clean Ru(0001) surface, C atom (in C8H20N2Si; bonded to 2 H, N and C; one of 4 alike) of reacted SiH2(NEt2)2 (split into C8H20N2Si (on Ru) and 2 × H (on Ru)), surface coverage 0.63 nm⁻² by r2SCAN ΔSCF on r2SCAN+rVV10 geometries (remark: its lab check passed, but had no case like this; other products may be lower) => C 1s XPS peak position on a Fermi-referenced binding-energy scale calibrated with one measured line 285.21 eV